First-principles data

N6 Sc1 Y2 Zr3 [C2/m, No. 12] was studied in DFT (r2SCAN), where its states at the Fermi level equals 0.24 per eV per atom. Within DFT (r2SCAN), P1 Zr3 [Pnma, No. 62] is found to have a states at the Fermi level of 0.81 per eV per atom. Within DFT (r2SCAN), Mg1 Pd5 Zn6 [Immm, No. 71] is found to have a states at the Fermi level of 0.35 per eV per atom. Within DFT (r2SCAN), Ag2 Al7 Sr1 Y2 [R-3m, No. 166] is found to have a states at the Fermi level of 0.41 per eV per atom. Co1 Rh1 Y2 [P4/mmm, No. 123] was studied in DFT (r2SCAN), where its states at the Fermi level equals 0.17 per eV per atom. PtAlTe4 [C2/m] was studied in r2SCAN+rVV10, where its states at the Fermi level equals 0.37 per eV per atom. Al1 Ga5 Ti6 [C2/m, No. 12] was studied in DFT (r2SCAN), where its states at the Fermi level equals 0.63 per eV per atom. CeCm4O10 [I4/mmm, No. 139] was studied in DFT (r2SCAN), where its states at the Fermi level equals 0.47 per eV per atom. Within DFT (r2SCAN), In5Ga4Sn2 [C2/m] is found to have a states at the Fermi level of 0.40 per eV per atom. Within DFT (r2SCAN), In3 Ir1 Sc3 Sn2 [P-62m, No. 189] is found to have a states at the Fermi level of 0.31 per eV per atom. Ba1 Cu2 Sr1 [P-6m2, No. 187] was studied in r2SCAN+rVV10, where its states at the Fermi level equals 0.56 per eV per atom. Co6 Ge6 Mg1 [P6/mmm, No. 191] was studied in DFT (r2SCAN), where its states at the Fermi level equals 0.33 per eV per atom. Fe3 Ir1 Zr2 [R-3m, No. 166] was studied in DFT (r2SCAN), where its states at the Fermi level equals 0.68 per eV per atom. Ag1 Ru1 Y2 [Fm-3m, No. 225] was studied in DFT (r2SCAN), where its states at the Fermi level equals 0.54 per eV per atom. Au1 B2 Y2 [Cmmm, No. 65] was studied in DFT (r2SCAN), where its states at the Fermi level equals 0.63 per eV per atom. Within DFT (r2SCAN), N2 Sc1 Sn2 Ti3 [P3m1, No. 156] is found to have a states at the Fermi level of 0.58 per eV per atom. C6 Mn21 Nb2 [Fm-3m, No. 225] was studied in DFT (r2SCAN), where its states at the Fermi level equals 0.59 per eV per atom. Br2 Cl1 Mn1 [Pnna, No. 52] was studied in r2SCAN+U+rVV10, where its states at the Fermi level equals 0.39 per eV per atom. Within DFT (r2SCAN), Fe5Ni [Cmmm] is found to have a states at the Fermi level of 0.52 per eV per atom. Within DFT (r2SCAN), B2 Fe1 Nb2 [Cmmm, No. 65] is found to have a states at the Fermi level of 0.32 per eV per atom. Cu2 Ga4 Pd3 [C2/m, No. 12] was studied in DFT (r2SCAN), where its states at the Fermi level equals 0.31 per eV per atom. Within DFT (r2SCAN), Al1 Au1 Cu1 [I4mm, No. 107] is found to have a states at the Fermi level of 0.25 per eV per atom. Within DFT (r2SCAN), Nd1 Pd1 Sb1 [P63/mmc, No. 194] is found to have a states at the Fermi level of 0.33 per eV per atom. Within DFT (r2SCAN), Pt7Ga3 [C2/m] is found to have a states at the Fermi level of 0.34 per eV per atom.